DFT results

triclinic Rb$_{2}$KWCl$_{8}$ (#2) by r²SCAN+U+rVV10 => effective density of states for holes at T = 300 K 3.6e+20 cm^-3, energy separation to the next valence band of the same spin 0.02 eV, splitting between the highest spin-up and highest spin-down valence states 0.01 eV
orthorhombic TiMn$_{2}$B$_{4}$ (#71) by r²SCAN => net magnetic moment μ 0.66 Bohr magnetons per atom
trigonal Zr$_{3}$IrZn$_{2}$ (#164) by r²SCAN => density of states at the Fermi energy 0.64 per eV per atom
tetragonal Fe$_{4}$CuZn$_{5}$ (#123) by r²SCAN => density of states at the Fermi energy 0.40 per eV per atom